DFT results

| Compound | Space group | Case | Functional | Remark | Result |
|---|---|---|---|---|---|
| Hf₂InTe₄ | P2/m | neutral In(Hf) defect (site 2 of 2), vs. pure elements, 28 atoms/cell | PBEsol | - | ΔE_f 1.67 eV |
| Sb₂CrS₆ | P1̄ | P(S) defect (next to 1 Cr and 2 Sb), 1 of 24 replaced | r2SCAN+rVV10 | doubtful: the average over energy may be far from the value at the Fermi level itself, and can even change the other way | DOS spin polarization near E_F -14.88 % |
| ZrPd₅Ag₂ | I4/mmm | - | HSE06 | - | calculated VBM–CBM gap 0.00 eV |
| SrLaRu₂Ge₂ | P4mm | Ba(La) defect, 1 of 4 replaced | r2SCAN | - | substitutional energy 0.68 eV |
| WMo₃Se₆Te₂ | Pmm2 | Br(Te) defect, 1 of 4 replaced | r2SCAN+D3(BJ) | - | substitutional energy 0.40 eV |
| Sn₂TeSe₆ | C2/m | 2D sheet, 1 monolayer | TASK | - | E_vac − E_CBM 4.71 eV |
| (010) Ga₂S₂Te surface | Cc | 6.9 Å thick film | LDA | - | calculated VBM–CBM gap 0.97 eV |
| NaBC | P-6m2 | Ge substituting for B, 1 in 12 | DD-RSH-CAM | doubtful: the step to a band edge, which was taken from another method's bands, may not hold here | calculated width of the largest electronic gap close to E_F 0.716 eV; calculated occupied-unoccupied gap 0.000 eV |
| TaNi7As2 | I4/mmm | neutral Ta-on-Ni antisite (12-fold site), 50-atom cell | PBEsol+DMFT | - | max. long-lived d moment (PM state) 0.107 μ_B; max. d-shell μ_inst 1.036 μ_B |
| BaAg2SiSe2Te2 | C2 | (100) surface, 3.7 Å film | PBEsol | - | E_vac − E_CBM 3.53 eV |
| Cr₃Fe₃GeAs₂ | P31m | - | PBEsol | - | electronic density of states near the Fermi level (within about 0.4 eV) 0.979 states/eV per atom; DOS spin polarization near E_F 25.30 %; largest single-site spin moment (m_max) 1.933 μ_B |
| PdSe₆I₂ | P1̄ | 2D sheet, 2-layer slab | r2SCAN+D3(BJ) | - | IP 5.67 eV |
| Ni4Te3SO4 | I4mm | - | PBEsol | - | electronic density of states near the Fermi level (within about 0.4 eV) 0.649 states/eV per atom; DOS spin polarization near E_F -13.33 %; largest single-site spin moment (m_max) 0.934 μ_B |
| MoRh2Co | I4/mmm | - | HSE06 | - | total magnetic moment per atom 0.61 Bohr magnetons per atom |
| NiCu3Al3 | R3m | (11-20) surface, 6.7 Å film | optPBE-vdW | - | electronic density of states near the Fermi level (within about 0.2 eV) 0.455 states/eV per atom |
| W2Pt3Pd | Pmm2 | (110) surface, 6.8 Å film | vdW-DF2 | - | electronic density of states near the Fermi level (within about 0.2 eV) 0.723 states/eV per atom |